First-principles data

| compound | space group | system | functional | remark | result | expt. |
|---|---|---|---|---|---|---|
| bismuth(III) sulfide | - | atomically thin sheet, two layers, parallel, S over S | HSE06@PBE | - | calculated band gap Eg 1.60 eV | - |
| wurtzite aluminum arsenide | P63mc | - | PBE+D3 | - | effective mass of electrons 0.30 mₑ | AlAs (F-43m): electron mass 0.71 m_e (low temperature) |
| AgCuAl | I4mm | - | SCAN | doubtful: it includes the strain energy of another functional's geometry | E_form -0.17 eV per atom | - |
| gallium(II) selenide | - | atomically thin sheet, two layers, parallel, Se over Se | PBE+D3(BJ) | - | a-axis length 3.773 Å; ⟨dNN⟩ 2.468 Å; z_max − z_min of the atomic positions 13.45 Å; center-to-center interlayer distance 8.613 Å | - |
| PtSe2 | - | sheet | HSE06 | - | calculated band gap Eg 1.92 eV | - |
| AlGaCO | P3m1 | 3 + 3 superlattice | r2SCAN | doubtful: it includes the strain energy of another functional's geometry | E_form -0.93 eV per atom | - |
| Li2TaNbO6 | R3 | 2 + 2 superlattice | PET-OMat-S (machine-learned potential) | - | mean atomic volume 10.9 Å^3/atom | - |
| lead(II) bromide | - | atomically thin sheet, two layers, parallel, Br over Pb | HSE06@PBE | - | calculated min. direct gap 3.603 eV | - |
| SnPbGe2P2As2 | Cm | 1 + 1 superlattice | revPBE+D3(BJ) | - | E_form 0.02 eV per atom | - |